Calculated properties

PET-OMAD-S (machine-learned potential) run on rhombohedral LaAlO3 [R-3c] finished: energy relative to the I4/mcm phase = -0.22 meV atom⁻¹
rev-vdW-DF2 run on tetragonal FeTe [P4/nmm] finished: formation energy per atom = 0.0 eV/atom